Crystal & Symmetry & Case & Theory & Remark & Result \\
\hline
orthorhombic copper germanate & - & point defect $\mathrm{Br_{O}}$ (3-fold site), 1 out of 18 & LDA & not the ground state; doubtful: the moment doesn't fit the electron count, so bands are partly filled on this k-mesh & cell spin magnetic moment 0.799 Bohr magnetons; maximum atom-resolved spin moment 0.489 Bohr magnetons \\
Sr6Sb3O2 & - & (101) film, about 15 Å thick (on the ordered crystal's own axes), with N for the outermost O & vdW-DF2 & - & D(E) averaged from about 0.2 eV below to about 0.2 eV above E$_F$ 0.762 states/eV per atom \\
In2Te & Cmcm & (100) surface, 8.7 Å film & r2SCAN & - & D(E) averaged from about 0.2 eV below to about 0.2 eV above E$_F$ 0.326 states/eV per atom \\
Ga$_4$Fe$_4$Y$_3$ & #217 & - & r2SCAN & - & D(E) averaged from about 0.4 eV below to about 0.4 eV above E$_F$ 0.688 states/eV per atom; spin polarization near the Fermi level -5.27 %; maximum atom-resolved spin moment 2.153 Bohr magnetons \\